First-principles data

At the PBE0-D3(BJ)//ωB97X-D3(BJ) level, the gas-phase dissociative ionization e⁻ + Co(acac)3 → Co(acac)2 + acac⁺ (rearranged) + 2 e⁻ (acac: acetylacetonato) (remark: not checked against measurements) shows a thermochemical threshold energy at 0 K of 9.94 eV.
According to r2SCAN meta-GGA, Al_{Zr}-H_{i} in monoclinic zirconia (P21/c) (charge state -2) (remark: such values missed their lab check) has an initial-state O 1s binding-energy shift from the perfect crystal (one atom 3.0 Å from the defect's centre, the lower in value of 2 sorts there) of -0.57 eV, an initial-state O 1s binding-energy shift from the perfect crystal (one atom 3.0 Å from the defect's centre, the higher in value of 2 sorts there) of -0.39 eV, an initial-state O 1s binding-energy shift from the perfect crystal (one atom 3.6 Å from the defect's centre) of -0.48 eV, an initial-state O 1s binding-energy shift from the perfect crystal (one atom 3.8 Å from the defect's centre, the lower in value of 2 sorts there) of -0.90 eV, an initial-state O 1s binding-energy shift from the perfect crystal (one atom 3.8 Å from the defect's centre, the higher in value of 2 sorts there) of -0.52 eV and an initial-state O 1s binding-energy shift from the perfect crystal (one atom 4.0 Å from the defect's centre) of -0.35 eV.